Simulation summary

At the r2SCAN+rVV10 level, H2O adsorbed on a full inhibitor layer of methoxytrimethylsilane (bound by SiMe3(OMe) → SiC4H11O* + ½ H2; 2.5 per nm²) on bare (0001) face of ruthenium (1.57 nm² supercell) (remark: includes a rearrangement of the surface; some of the layer's molecules broke further as it was packed) shows a change in the cell's dipole moment on adsorption (positive if its positive end points outward) of 0.03 e Å, an adsorption-induced work function change of -0.05 eV, a zero-point energy (ZPE) contribution to the adsorption energy of 0.14 eV and a harmonic-limit adsorption entropy at 250 °C, 1 bar of -165 J/(mol K).
At the r²SCAN level, Pd2Ta [Immm, orthorhombic] (r2SCAN-optimized geometry with lattice parameters a < b < c) shows a resistivity–mean free path product for transport along a, constant-λ approximation of 7.19 ×10⁻¹⁶ Ω m², a ρ₀λ product along b (constant mean free path approximation) of 8.13 ×10⁻¹⁶ Ω m², a ρ₀λ product along c (constant mean free path approximation) of 19.1 ×10⁻¹⁶ Ω m² and a product of bulk resistivity and electron mean free path ρ0λ (constant λ, conductivity averaged over directions) of 9.53 ×10⁻¹⁶ Ω m².
At the r²SCAN level, the γ-line for a rigid shift of 1/2[1-10] on the (111) plane of GaSb [F-43m, cubic] (shuffle set, p = 2×10²⁰ cm⁻³) (remark: not checked against measurements) shows an unstable stacking-fault energy, also relaxed sideways of 989 mJ/m² and a u_max/u_slip on the γ-line, relaxed both normal to the plane and sideways of 0.5.
At the PBEsol level, wurtzite AlN with Mg on 8.33% of the cation sites and Si on 8.33% of the cation sites (stress-free, one quasi-random Al40Mg4Si4N48 cell, uniform polarization reversal through the layered hexagonal structure) (remark: the same calculation in r2SCAN+rVV10 missed its lab check; real films switch at far lower fields) shows an intrinsic coercive field for forward switching, from the steepest slope of the energy path of 27.2 MV/cm and an intrinsic coercive field from max. dE/dP along the path, backward switching of 27.4 MV/cm.